Co at the Σ27 (115)[1-10] symmetric tilt grain boundary in fcc Cu, substitutional solute on the Cu site, 3.01 atoms nm⁻²; PBEsol + Landauer transport (remark: the same calculation in r2SCAN missed its lab check on pure metals' clean boundaries; may depend on the cell's size; the solute hardly binds there; the solute's site lies off the boundary plane; the functionals differ widely on the added resistance; what a magnetic solute adds depends strongly on the functional; may not be converged; the boundary changed form in its last relaxation); spin-up specific resistance 0.268 fΩ m²; specific resistance for spin-down electrons 0.796 fΩ m²
CsCl-type RuAl Σ3 (111)[1-10] symmetric tilt boundary with Mn replacing Ru, solute concentration per unit boundary area: 6.49 nm⁻²; PBEsol + Landauer transport (remark: the same calculation in r2SCAN missed its lab check on pure metals' clean boundaries; the functionals differ widely on the added resistance; what a magnetic solute adds depends strongly on the functional; may not be converged); spin-up specific resistance 2.02 fΩ m²; specific resistance for spin-down electrons 8.48 fΩ m²
Co-decorated Σ5(001) twist GB in fcc-Rh, substitutional solute on the Rh site, 2.77 atoms nm⁻²; r2SCAN + Landauer transport (remark: this method missed its lab check on pure metals' clean boundaries; what a magnetic solute adds depends strongly on the functional; may not be converged); spin-up specific resistance 1.03 fΩ m²; specific resistance for spin-down electrons 0.891 fΩ m²
Co substituting for Si at the Σ3 (112)[1-10] symmetric tilt grain boundary in fluorite CoSi2, solute concentration per unit boundary area: 0.96 nm⁻²; LDA + Landauer transport (remark: the same calculation in r2SCAN missed its lab check on pure metals' clean boundaries; what a magnetic solute adds depends strongly on the functional; the functionals differ on the solute's moment; may not be converged); spin-up specific resistance 3.24 fΩ m²; specific resistance for spin-down electrons 3.18 fΩ m²
bcc Mo Σ9 (114)[1-10] symmetrical tilt grain boundary containing Mn, substitutional solute on the Mo site, 1.19 atoms nm⁻²; LDA + Landauer transport (remark: the same calculation in r2SCAN missed its lab check on pure metals' clean boundaries; what a magnetic solute adds depends strongly on the functional; the functionals differ on the solute's moment; may not be converged; its magnetic state is unsure); spin-up specific resistance 1.62 fΩ m²; specific resistance for spin-down electrons 1.62 fΩ m²
Mn at a (11-22)[1-100] STGB in hcp Ru, substitutional solute on the Ru site, 1.06 atoms nm⁻²; PBEsol + Landauer transport (remark: the same calculation in r2SCAN missed its lab check on pure metals' clean boundaries; the functionals differ widely on the added resistance; what a magnetic solute adds depends strongly on the functional; may not be converged); spin-up specific resistance 0.828 fΩ m²; specific resistance for spin-down electrons 0.889 fΩ m²